Calculated properties

DFT-r2SCAN predicts that Co1 Mn2 (I4₁/amd) (without spin polarization) has a cell volume per atom of 10.2 A^3/atom. r²SCAN+rVV10 gives Cu1 P1 Sn1 Te1 (R3m) a K_0 of 64 GPa.